Ca2Se3O8 [P-1, #2], electron carriers / HSE06 + SOC / largest ratio of power factor to scattering time at 300 K 10 ×10¹⁰ W/(m K² s) / largest ratio of power factor to scattering time at 600 K 16 ×10¹⁰ W/(m K² s) / largest ratio of power factor to scattering time at 900 K 15 ×10¹⁰ W/(m K² s)
K2MoCl6 [C2/m] / r²SCAN+U+rVV10 (remark: has imaginary modes; without LO-TO splitting) / highest optical phonon frequency at Γ 339 1/cm